Calculated properties

formula	symmetry	functional	magnetic moment [μB/atom]
orthorhombic Pd2IrTe3	Pnma, #62	r²SCAN	0.00
cubic TcIn26P26Se	F-43m, #216	r2SCAN+rVV10	0.09